Calculated properties

formula	case	theory	remark	shortest bond from adsorbate N to surface Ti [Å]	largest change in C-N bond length on adsorption [Å]
BuNH2 adsorbed on TiN(111), with a full layer of O in the places of the next N	coverage 1.08 × 10¹⁴ cm⁻², molecular state	r²SCAN+rVV10	an idealized termination; a bond of the surface opens	2.13	0.045